DFT results

| formula | case | theory | remark | result |
|---|---|---|---|---|
| a-In–Ga–Zn–O with cation ratio In:Ga:Zn = 2:1:2 | O atom (bonded to 2 In and 1 Zn; 3.13 Å from the defect) at an O vacancy (charge 0; the missing O was bonded to 2 In and 2 Ga; nearest metals In at 1.9 Å, Ga at 2.1 Å, Ga at 2.2 Å, In at 2.4 Å and Zn at 2.9 Å) | HSE06 on r2SCAN geometries | such values missed their lab check; a learned potential made the glass; it may ionize in a larger cell | quadrupole coupling C_Q of ¹⁷O -4.82 MHz |
| a single Al adatom at an A step (with a square microfacet) of Hf(0001) | - | transition-state theory on RPBE with PBEsol's prefactor | the same calculation in r2SCAN+rVV10 missed its lab check on barriers; the program warned about an electronic state; the slab's magnetism may be an artefact; the prefactor is assumed, and may be tenfold off | rate per path of descending the step by exchange (25 °C) 230000 s⁻¹; rate per path of descending the step by exchange (100 °C) 7.2e+06 s⁻¹; rate per path of descending the step by exchange (250 °C) 3.6e+08 s⁻¹; rate per path of descending the step by exchange (400 °C) 3.1e+09 s⁻¹ |
| the reaction NiCp(NO)* → Ni(cyclo[CCHCHCHCH])(NO)* + H* on Ni/Si-terminated NiSi(111) precovered with 4.3 I per nm² | 1.16 nm² cell | harmonic transition-state theory on r2SCAN+rVV10//rev-vdW-DF2 | the same calculation in rev-vdW-DF2 missed its lab check on clean surfaces' barriers; the barrier may be too high, as the path starts above the reactants' lowest state; the layer rearranges into a higher form than its reference, and a lower one may exist; may be too fast, as any rise to the separated fragments isn't counted | log10 of the reaction probability per collision from the gas (300 °C, if the layer doesn't block it) -2.1 |
| low quartz (SiO2) | K_i–Al_Si pair, charge +1, spin 1/2, about C1 symmetry, nucleus: O with 2 Si at 1.61 to 1.62 Å, 2.56 Å from the atom with the most spin | DFT-HSE06 | HSE06, which gave the structure, may spread the hole too far | net p spin on the atom (in its PAW sphere) 0.046 electrons |